{"formula": "A-La₂O₃", "case": "Mn on the La site, charge +1, spin 3/2, about Cs symmetry", "xc": "DFT-HSE06", "remark": "this charge is never the stable one", "total net spin on lanthanum atoms [electrons]": 0.03, "total net spin on manganese atoms [electrons]": 2.81, "total net spin on oxygen atoms [electrons]": 0.16}